r²SCAN gives CuNiTi4 (space group P4/mmm, tetragonal) (remark: without LO-TO splitting) a highest zone-center phonon of 317 cm⁻¹.